Task: estimate the r2SCAN result for Li4 O6 Ru1 Tc1 (C2).
Answer: largest sphere-integrated spin magnetic moment 1.25 μB